Simulation summary

1. trigonal CdMgO6Zn4 [P3m1]: PBEsol calculated VBM–CBM gap 0.30 eV
2. Ga6InN7 [R-3m], on the lattice of Sc6InN7: PBEsol calculated VBM–CBM gap 0.00 eV
3. monoclinic S4SnZr [P2/m]: HSE06 calculated VBM–CBM gap 0.77 eV
4. trigonal CdMgO4Zn2 [P3m1]: HSE06@PBE calculated VBM–CBM gap 1.84 eV
5. Al2PAs [Pmn21]: GW (G0W0 from PBE) calculated VBM–CBM gap 2.03 eV
6. BaSrTi2O6 [I4mm], +3.6% shear strain between [100] and [001]: GLLB-SC (remark: doubtful: the cells may differ in a second way, such as a distortion that only some of them made, so their differences needn't come from the stated change) calculated VBM–CBM gap 4.01 eV; vs experiment: Ba0.5Sr0.5TiO3 (alloy, Pm-3m): optical gap = 3.05 eV (film, spin-coated at 5500 rpm on Si, annealed at 850 C, Tauc plot from reflectance)
7. tetragonal BaBi2MnNb [I-4m2]: PBE calculated VBM–CBM gap 0.00 eV
8. tetragonal GeMoSi3W [P4mm], +2% biaxial strain in (001), no Poisson relaxation: r2SCAN calculated VBM–CBM gap 0.00 eV
9. cubic ClO4Rb [F-43m], constrained to the CsO4Cl lattice: PBE calculated VBM–CBM gap 4.99 eV
10. cubic perovskite O3SrZr: GW (G0W0 from PBE) calculated VBM–CBM gap 4.83 eV
11. trigonal FeLiS2 [P-3m1], under +1.8% shear between [0001] and [1-100]: PBE calculated VBM–CBM gap 0.00 eV
12. rhombohedral CdMgO6Sn2 [R3], +3% equibiaxial strain in (0001): r2SCAN calculated VBM–CBM gap 1.79 eV
13. orthorhombic GeO4Sn [Cmmm], -0.5% equibiaxial strain in (001): PBEsol calculated VBM–CBM gap 0.98 eV
14. orthorhombic AlInMn [Fmmm], -2.4% biaxial strain in (010), no Poisson relaxation: PBEsol calculated VBM–CBM gap 0.00 eV
15. orthorhombic SSeSn2 [Pmn2_1], -1.5% equibiaxial strain in (010): LDA calculated VBM–CBM gap 0.29 eV
16. monoclinic C2HfMoN2Zr2 [Cm], +2.25% biaxial strain in (001), no Poisson relaxation: revTPSS calculated VBM–CBM gap 0.00 eV